Q: What does rev-vdW-DF2 give for SiH2I2 adsorbed on bare Pt(111) (coverage 0.94 per nm², reacted: split into SiH (on Pt), H (on Pt) and 2 × I (on Pt), 1 Si-H and 2 I-Si bonds opened)?
A: The shortest bond from adsorbate Si to surface Pt is 2.28 Å.